Ag substituting for Cu (Ag_Cu) in copper hafnium phosphide (CuHfP2) (P4/nmm) (1/8 substitution) was studied in r²SCAN, where its lattice parameter along the a axis equals 3.593 Å, its cell parameter along the c axis equals 9.327 Å, its mean dopant-site bond length (CN = 8) equals 2.569 Å and its relative change in volume per atom equals 1.673 %.

The (11-20) face of cesium potassium mercury antimonide (Cs2K2HgSb2) (R-3m) (9.1 Å thick film) was studied in HISS, where its electron affinity equals 2.12 eV.